Calculated properties

Task: estimate the r2SCAN meta-GGA result for Ta7C (space group C2/m, No. 12).
Answer: theoretical VBM–CBM gap 0.0 eV

Q: What does r2SCAN meta-GGA give for Ca3Ru (space group R-3m, No. 166)?
A: The crystallographic density D_x is 2.40 g/cm3, the energy relative to competing phases is 135 meV atom⁻¹, the E_coh per atom is 3.00 eV per atom and the N(E_F) is 0.75 per eV per atom.